Simulation summary

RbGeBrF2 (P21/m)
functional: r²SCAN+rVV10 shifted to the HSE06 gap
static index of refraction (electronic only): 1.73
optical permittivity ε_opt: 2.98
refractive index at 589 nm: 1.77
static electronic birefringence: 0.306
refractive-index anisotropy at 589 nm: 0.369
ν_d: 21

KFeRhS₃ (P2₁/m)
functional: r²SCAN
volume: 21 Å³ per atom